Computed values

According to r²SCAN, tetragonal ZnAl₂GeAs₄(211) (I-42m) has a surface energy of 0.86 J/m2.
At the r²SCAN level, cubic Nb₄FeOs₃Sb₄(111) (P-43m) (without spin polarization) (remark: may be polar) shows a surface energy of 1.94 J/m2.
According to r²SCAN, monoclinic Nb₃₅WN₁₈(112) (Cm) has a surface energy of 2.86 J/m2.
At the r²SCAN level, hexagonal ErCo₃Si₂(11-20) (P6₃/mmc) (without spin polarization) shows a surface energy of 2.46 J/m2.